- Ba₃Gd₄O₉ (R3, no. 146): r²SCAN energy of formation -3.36 eV per atom
- BaAg2As2 (I4/mmm): r²SCAN (remark: has imaginary modes; without LO-TO splitting) top optical phonon 181 cm⁻¹
- Ag5PS4Cl2 (Amm2), holes: HSE06 with spin–orbit coupling highest power factor over relaxation time (300 K) 16 ×10¹⁰ W/(m K² s), highest power factor over relaxation time (600 K) 32 ×10¹⁰ W/(m K² s), highest power factor over relaxation time (900 K) 44 ×10¹⁰ W/(m K² s)
- InNb₂F₁₁ (Ibam, no. 72): HSE electronic permittivity 2.40, refractive index 1.55, birefringence 0.049, reflectance below the gap 0.046, electronic polarisability 19.3 Å³ per formula unit
- Bi₃AsS₃ (P2₁/m, no. 11): r²SCAN+rVV10 bulk modulus 32 GPa
- RuSi₂ (Cmce, no. 64): r²SCAN rms displacement at 298 K (Ru, a) 0.050 Å, rms displacement at 298 K (Ru, b) 0.049 Å, rms displacement at 298 K (Ru, c) 0.048 Å, rms displacement at 298 K (Si, a) 0.061 Å, rms displacement at 298 K (Si, b) 0.060 Å, rms displacement at 298 K (Si, c) 0.061 Å
- lithium hexafluoroaluminate (Pna2₁, no. 33), at 300 K: r²SCAN lattice thermal conductivity (a) 2.0 W/(m K), lattice thermal conductivity (b) 2.6 W/(m K), lattice thermal conductivity (c) 3.0 W/(m K)
- AgZn₂GaS₄ (I4̄2m, no. 121), mobile holes (h⁺): r²SCAN with spin–orbit coupling Seebeck coefficient at 900 K (doping 1e+18 per cm³) 797 μV/K, Seebeck coefficient at 900 K (doping 1e+19 per cm³) 599 μV/K, Seebeck coefficient at 900 K (doping 1e+20 per cm³) 401 μV/K, Seebeck coefficient at 900 K (doping 1e+21 per cm³) 211 μV/K